r²SCAN predicts that S solute at the (11-21)[1-100] symmetrical tilt grain boundary in hcp Ru (Ru-site substitution in the boundary plane, coverage one solute per 0.84 nm²) (remark: this method missed its lab check) has an E_seg vs. substitutional solute in bulk Ru (E_seg < 0: segregation favored) of -1.17 eV.